Formula & Space group & Method & Result \\
\hline
hexagonal ScZr$_5$Ga$_3$ & P6$_3$/mcm & r²SCAN & electrons per atom (filled shells, Ga 4p) 2.5; band centre from the Fermi level (filled shells, Ga 4p) -2.09 eV \\
Y2Mo4Al3C3 & C2/c & r²SCAN & electrons per atom (filled shells, Y 4d) 2.2; band centre from the Fermi level (filled shells, Y 4d) -2.66 eV; electrons per atom (filled shells, Mo 4d) 5.1; band centre from the Fermi level (filled shells, Mo 4d) -3.08 eV; electrons per atom (filled shells, Al 3p) 2.3; band centre from the Fermi level (filled shells, Al 3p) -2.96 eV \\
monoclinic C$_6$H$_4$BO$_2$Cl & C2/c & r²SCAN+rVV10 & electrons per atom (filled shells, C 2p) 2.8; band centre from the valence band top (filled shells, C 2p) -4.94 eV; electrons per atom (filled shells, H 1s) 0.7; band centre from the valence band top (filled shells, H 1s) -5.91 eV; electrons per atom (filled shells, B 2p) 1.2; band centre from the valence band top (filled shells, B 2p) -6.17 eV \\
orthorhombic LaYCu$_{10}$ & Pmmm & r²SCAN & electrons per atom (filled shells, La 5d) 2.5; band centre from the Fermi level (filled shells, La 5d) -2.83 eV; electrons per atom (filled shells, La 4f) 0.2; band centre from the Fermi level (filled shells, La 4f) -2.50 eV; electrons per atom (filled shells, Y 4d) 2.2; band centre from the Fermi level (filled shells, Y 4d) -2.83 eV \\
Mg2CuGa6 & C2/m & r²SCAN & electrons per atom (filled shells, Cu 3d) 9.7; band centre from the Fermi level (filled shells, Cu 3d) -3.82 eV; electrons per atom (filled shells, Ga 4s) 1.2; band centre from the Fermi level (filled shells, Ga 4s) -6.27 eV; electrons per atom (filled shells, Ga 4p) 2.4; band centre from the Fermi level (filled shells, Ga 4p) -3.99 eV \\
AgAsF6 & Fm-3m & r²SCAN & electrons per atom (filled shells, Ag 4d) 9.9; band centre from the valence band top (filled shells, Ag 4d) -0.50 eV; electrons per atom (filled shells, As 4s) 0.6; band centre from the valence band top (filled shells, As 4s) -11.01 eV; electrons per atom (filled shells, As 4p) 0.9; band centre from the valence band top (filled shells, As 4p) -7.25 eV \\
Li3AuO3 & P42/mnm & r²SCAN & electrons per atom (filled shells, Au 5d) 8.8; band centre from the valence band top (filled shells, Au 5d) -3.79 eV; electrons per atom (filled shells, O 2p) 5.2; band centre from the valence band top (filled shells, O 2p) -2.25 eV \\
Y3Cu4Sn4 & Immm & r²SCAN & electrons per atom (filled shells, Y 4d) 2.2; band centre from the Fermi level (filled shells, Y 4d) -2.35 eV; electrons per atom (filled shells, Cu 3d) 9.7; band centre from the Fermi level (filled shells, Cu 3d) -3.17 eV; electrons per atom (filled shells, Sn 5s) 1.4; band centre from the Fermi level (filled shells, Sn 5s) -7.92 eV \\
double perovskite LiSr$_2$ReO$_6$ & Fm-3m & r²SCAN & electrons per atom (filled shells, Re 5d) 3.8; band centre from the valence band top (filled shells, Re 5d) -5.05 eV; electrons per atom (filled shells, O 2p) 5.0; band centre from the valence band top (filled shells, O 2p) -2.19 eV \\
tetragonal SrLa$_2$ZnO$_5$ & I4/mcm & r²SCAN & electrons per atom (filled shells, O 2p) 5.0; band centre from the valence band top (filled shells, O 2p) -1.72 eV \\
orthorhombic ordered TlBr$_{0.25}$Cl$_{0.75}$ & Pmmm & r²SCAN+rVV10 & electrons per atom (filled shells, Tl 6s) 1.9; band centre from the valence band top (filled shells, Tl 6s) -3.79 eV; electrons per atom (filled shells, Tl 6p) 0.8; electrons per atom (filled shells, Br 4p) 5.3; band centre from the valence band top (filled shells, Br 4p) -1.82 eV; electrons per atom (filled shells, Cl 3p) 5.4 \\
tetragonal AuSn$_3$Se$_4$ & I4/mmm & r²SCAN+rVV10 & electrons per atom (filled shells, Au 5d) 9.7; band centre from the Fermi level (filled shells, Au 5d) -3.62 eV; electrons per atom (filled shells, Sn 5s) 1.8; band centre from the Fermi level (filled shells, Sn 5s) -6.29 eV; electrons per atom (filled shells, Sn 5p) 1.8; electrons per atom (filled shells, Se 4p) 4.5 \\
tetragonal La$_4$Cu$_5$Sb$_8$ & P4mm & r²SCAN & electrons per atom (filled shells, Sb 5s) 1.6; band centre from the Fermi level (filled shells, Sb 5s) -9.58 eV; electrons per atom (filled shells, Sb 5p) 3.6; band centre from the Fermi level (filled shells, Sb 5p) -3.05 eV \\
monoclinic Sc$_2$Cr$_3$Si$_4$ & P2$_1$/c & r²SCAN & electrons per atom (filled shells, Sc 3d) 2.1; band centre from the Fermi level (filled shells, Sc 3d) -2.49 eV; electrons per atom (filled shells, Cr 3d) 5.4; band centre from the Fermi level (filled shells, Cr 3d) -2.03 eV; electrons per atom (filled shells, Si 3p) 2.9; band centre from the Fermi level (filled shells, Si 3p) -3.70 eV \\
monoclinic Ag(VO)$_2$(PO$_4$)$_2$ & P2$_1$/c & r²SCAN+U & electrons per atom (filled shells, O 2p) 4.9; band centre from the valence band top (filled shells, O 2p) -4.33 eV \\
trigonal K$_3$SrCd$_2$Cl$_9$ & P-3m1 & r²SCAN+rVV10 & electrons per atom (filled shells, K 3p) 6.0; band centre from the valence band top (filled shells, K 3p) -11.91 eV; electrons per atom (filled shells, Cd 4d) 10; band centre from the valence band top (filled shells, Cd 4d) -6.44 eV; electrons per atom (filled shells, Cl 3p) 5.8; band centre from the valence band top (filled shells, Cl 3p) -1.13 eV \\
tetragonal La$_2$Ru$_4$Ge$_3$P & P4mm & r²SCAN & electrons per atom (filled shells, La 5d) 2.0; band centre from the Fermi level (filled shells, La 5d) -2.82 eV; electrons per atom (filled shells, La 4f) 0.2; band centre from the Fermi level (filled shells, La 4f) -1.95 eV; electrons per atom (filled shells, Ru 4d) 7.5; band centre from the Fermi level (filled shells, Ru 4d) -2.47 eV \\
MgPt3Sn5 & C2/c & r²SCAN & electrons per atom (filled shells, Pt 5d) 9.1; band centre from the Fermi level (filled shells, Pt 5d) -3.99 eV; electrons per atom (filled shells, Sn 5s) 1.5; band centre from the Fermi level (filled shells, Sn 5s) -7.70 eV; electrons per atom (filled shells, Sn 5p) 2.6; band centre from the Fermi level (filled shells, Sn 5p) -3.77 eV \\
orthorhombic Ba$_3$NbP$_3$O & Pnma & r²SCAN+rVV10 & electrons per atom (filled shells, O 2p) 4.9; band centre from the valence band top (filled shells, O 2p) -4.38 eV \\
tetragonal HfTi$_2$AlN & P4/mmm & r²SCAN & electrons per atom (filled shells, N 2p) 4.1; band centre from the Fermi level (filled shells, N 2p) -5.54 eV \\
Mg2ZrPt5 & I4/mmm & r²SCAN & electrons per atom (filled shells, Zr 4d) 2.9; band centre from the Fermi level (filled shells, Zr 4d) -3.53 eV; electrons per atom (filled shells, Pt 5d) 9.1; band centre from the Fermi level (filled shells, Pt 5d) -3.36 eV \\
tetragonal Hf$_2$TiInB & P4/mmm & r²SCAN & electrons per atom (filled shells, In 5p) 2.6; band centre from the Fermi level (filled shells, In 5p) -2.31 eV; electrons per atom (filled shells, B 2p) 2.7; band centre from the Fermi level (filled shells, B 2p) -2.67 eV \\
Ba3Gd2MoO9 & C2/c & r²SCAN & electrons per atom (filled shells, Ba 5p) 5.9; band centre from the valence band top (filled shells, Ba 5p) -10.82 eV; electrons per atom (filled shells, Gd 5d) 1.4; band centre from the valence band top (filled shells, Gd 5d) -2.02 eV; electrons per atom (filled shells, Gd 4f) 7.1; band centre from the valence band top (filled shells, Gd 4f) -1.60 eV \\
CeSSe2 & P2_1/m & r²SCAN+rVV10 & electrons per atom (filled shells, Ce 5d) 2.2; electrons per atom (filled shells, Ce 4f) 1.0; band centre from the valence band top (filled shells, Ce 4f) -0.91 eV; electrons per atom (filled shells, Se 4p) 4.1; band centre from the valence band top (filled shells, Se 4p) -2.17 eV; electrons per atom (filled shells, S 3p) 4.5 \\